First-principles data

| Formula | Functional | Remark | Result |
|---|---|---|---|
| CoSi₂(110) (Fm3̄m)/SiGe(110) (F4̄3m) junction, lattice match 2 | r²SCAN+rVV10 | - | minimum distance across the interface d_min 2.27 angstrom; dipole potential step across the interface 0.0402 eV |
| In₀.₅₆₂₅Ga₀.₄₃₇₅As/In₀.₆₂₅Ga₀.₃₇₅As heterojunction on In₀.₆₂₅Al₀.₃₇₅As(001) | HSE06 + SOC | - | conduction band step from In₀.₅₆₂₅Ga₀.₄₃₇₅As to In₀.₆₂₅Ga₀.₃₇₅As -0.0405 eV; valence band step from In₀.₆₂₅Ga₀.₃₇₅As to In₀.₅₆₂₅Ga₀.₄₃₇₅As 0.0142 eV; theoretical band gap E_g of In₀.₅₆₂₅Ga₀.₄₃₇₅As 0.540 eV; theoretical band gap E_g of In₀.₆₂₅Ga₀.₃₇₅As 0.514 eV |
| Mg(0001)/ML WSSe (Se side down) contact | r²SCAN+rVV10 | - | W_ad (unrelaxed) 0.386 J/m²; vertical separation d_z at the interface 2.94 angstrom; work function Φ of the contact 3.92 eV; vacuum-level shift ΔE_vac upon sheet adsorption 0.748 eV |
| Fd-3m Gd2Sn2O7(110) on F-43m InP(110) | r²SCAN+rVV10 | - | work of separation W_sep 0.673 J/m²; minimum distance across the interface d_min 1.64 angstrom; dipole potential step across the interface -0.660 eV |
| NbSe₂(0001) (P6₃/mmc)/CuGaTe₂(103) (I4̄2d) junction | r²SCAN+rVV10 | this method failed a lab check: work of separation | work of separation W_sep 0.358 J/m² |
| MgGeO₃(111̄) (C2/c) on Cu₂CdGeS₄(010) (Pmn2₁) | r²SCAN+rVV10 with HSE06 band edges | - | valence band step from Cu₂CdGeS₄ to MgGeO₃ -1.12 eV; conduction band step from Cu₂CdGeS₄ to MgGeO₃ 1.77 eV |
| Ir₂P(111) (Fm3̄m)/InN(101̄0) (P6₃mc) junction | r²SCAN+rVV10 | - | minimum distance across the interface d_min 2.04 angstrom; dipole potential step across the interface 0.398 eV |
| β-Al₀.₅In₀.₅GaO₃/β-AlIn₀.₅Ga₀.₅O₃ heterojunction on β-Ga₂O₃(001) | a dielectric-dependent hybrid + SOC | this method failed a lab check: barrier for holes | valence band step from β-AlIn₀.₅Ga₀.₅O₃ to β-Al₀.₅In₀.₅GaO₃ 0.156 eV |
| W₂C(010) (Pbcn)/SrSi₆N₈(010) (Imm2) junction | r²SCAN+rVV10 | this method failed a lab check: work of separation | work of separation W_sep 2.97 J/m² |
| MgI2 on BiTeI | HSE06 with r²SCAN's spin-orbit shift | - | theoretical band gap E_g of BiTeI 1.17 eV; theoretical band gap E_g of MgI₂ 4.25 eV |
| LiC(112) (Immm) on CdS(110) (F4̄3m) | r²SCAN+rVV10 with HSE06 band edges | - | valence band step from CdS to LiC -1.30 eV; conduction band step from CdS to LiC 1.24 eV |
| AlAs₀.₀₆₂₅P₀.₉₃₇₅/GaP heterojunction on GaP(001) | HSE06 + SOC | - | conduction band step from AlAs₀.₀₆₂₅P₀.₉₃₇₅ to GaP 0.614 eV; valence band step from GaP to AlAs₀.₀₆₂₅P₀.₉₃₇₅ -0.531 eV; theoretical band gap E_g of AlAs₀.₀₆₂₅P₀.₉₃₇₅ 2.14 eV; theoretical band gap E_g of GaP 2.22 eV |